monoclinic FeCoPt3Ni4 (No. 8) by DFT (LDA) (remark: doubtful: it includes the strain energy of another functional's geometry) -> formation energy -0.06 eV/atom
monoclinic Cu3AgHf2P4 (No. 8) by DFT-PBEsol -> formation energy -0.57 eV/atom
monoclinic Ti2ZrMoTe8 (No. 10), ultrathin sheet, 1-layer-thick film by r2SCAN+rVV10 (remark: not the ground state) -> formation energy -0.61 eV/atom
Ba3Pd2Ge4 (C2/m) by MACE-MPA-0 (machine-learned potential) -> formation energy -0.66 eV/atom
Pt3Ag5 (Cmmm) by DFT-r2SCAN -> formation energy 0.00 eV/atom
RhTeBr (P21/m), sheet, 1 layer by rVV10 -> formation energy -0.44 eV/atom
tetragonal BSiGeP (No. 81) by MS2 (remark: doubtful: it includes the strain energy of another functional's geometry) -> formation energy -0.09 eV/atom
tetragonal ordered In0.6Ga0.4P (No. 119) by DFT-PBEsol -> formation energy -0.26 eV/atom
Zr2Ti3RuN6 (C2/m) by DFT (LDA) -> formation energy -1.70 eV/atom
cubic CsKUBr6 (No. 216) by DFT-HSE06 (remark: doubtful: it includes the strain energy of another functional's geometry) -> formation energy -1.81 eV/atom
trigonal CsYCdBr6 (No. 149) by DFT-r2SCAN -> formation energy -1.91 eV/atom
monoclinic ordered Cd0.4Hg0.6S0.2Te0.8 (No. 8) by DFT-PBEsol -> formation energy -0.25 eV/atom
monoclinic Mo2ReS4Se2 (No. 8), ultrathin sheet, 1-layer-thick film by PET-MAD-S 1.6 (machine-learned potential) (remark: doubtful: it includes the strain energy of another functional's geometry) -> formation energy -0.72 eV/atom
monoclinic Pb2HgSnTe2Se2 (No. 10) by DFT-PBEsol -> formation energy -0.32 eV/atom
HfTi2V2N5 (I4/mmm) by DFT-PBEsol -> formation energy -1.57 eV/atom
tetragonal Hf3Ru2Pd (No. 123) by DFT-HSE06 (remark: doubtful: it includes the strain energy of another functional's geometry) -> formation energy -0.87 eV/atom